With optB88-vdW//rev-vdW-DF2, we obtain for the reaction SiHCl3* → SiHCl2* + Cl* on Ni/Si-terminated NiSi(111) precovered with 1.7 CH2CHCH2 per nm² (1.16 nm² cell) (remark: the same calculation in rev-vdW-DF2 missed its lab check on clean surfaces' barriers; any barrier to entering the layer is left out; the saddle is mainly another motion than the bond's breaking) an energy of the transition state relative to the gas-phase reactant of -0.28 eV. Calculations on the reactant complex of the gas-phase reaction HfCp2Cl2 + Si(NH2)4 → Hf(NH2)Cp2Cl + SiCl(NH2)3 (singlet; second reactant: a molecular model of an amino group; surface modeled: silicon nitride) with ωB97X-D3(BJ) yield a Hf-Cl distance (bond that the reaction breaks) of 2.58 Å, a Hf-Cl Mayer bond order (bond that the reaction breaks) of 0.84, a Si-N distance (bond that the reaction breaks) of 1.80 Å, a Si-N Mayer bond order (bond that the reaction breaks) of 0.92, a Hf-N distance (bond that the reaction forms) of 2.38 Å and a Hf-N Mayer bond order (bond that the reaction forms) of 0.51. Calculations on Mg on Hf's site next to interstitial H in monoclinic HfO2 in P21/c (net spin 0 μB at charge +1 and 1 μB at charge 0) with r2SCAN (remark: one charge is never the lowest (negative U); such energies were too low in their lab check) yield a vertical emission energy if radiative (electron capture at charge +1) of 0.24 eV. With r²SCAN with HSE06 band edges, we obtain for Pb on Zn's site in zinc-blende ZnSe in F-43m (remark: a further charge may be stable) a highest stable charge of 2 e and a lowest stable charge of 0.00 e. Calculations on interstitial C in BN in F-43m (charge -1, 1 unpaired electron) with r2SCAN yield an on-site force constant of C (softest direction) of 14.6 eV/Å², an on-site force constant of C (intermediate direction) of 63.6 eV/Å² and an on-site force constant of C (stiffest direction) of 79.9 eV/Å². Calculations on the gas-phase protolysis MoO2(acac)2 + HCl → MoO2(acac)Cl + Hacac (Hacac: acetylacetone (enol), acac: acetylacetonate) with ωB97M-V//ωB97X-D3(BJ) yield a Eckart tunneling factor at the highest transition state (100 °C) of 1, a Eckart tunneling factor at the highest transition state (200 °C) of 1, a Eckart tunneling factor at the highest transition state (300 °C) of 1 and a Eckart tunneling factor at the highest transition state (400 °C) of 1. Calculations on MoO2I2* + Al* → MoO2I* + AlI* over Mo(110) at an Al precoverage of 14.3 per nm² (in-plane cell area 1.12 nm²) with RPBE//rev-vdW-DF2 (remark: it may split as it lands; only an estimate, as no saddle converged) yield an activation barrier from the separately adsorbed reactants of 0.49 eV. Calculations on the band of the bend of CH bonded to two C and Ir (mixed with the C-C stretch of CH bonded to two C and Ir; the 3rd highest in wavenumber of 5 such; 2 modes per cell) at the reacting site before the step C5H5* + H* → CpH (earlier: CpH dissociates at a bond to H) on clean Ir(111) (in-plane cell area of 1.0 nm²) with r²SCAN+rVV10 (remark: such values missed their lab check in r2SCAN+rVV10) yield a harmonic wavenumber of the band's lowest mode of 1054 cm-1 and a harmonic wavenumber of the band's highest mode of 1070 cm-1.